{"formula": "CaPb2Br6", "sg": "C2/m, #12", "xc": "rVV10", "formation energy [eV per atom]": -1.57}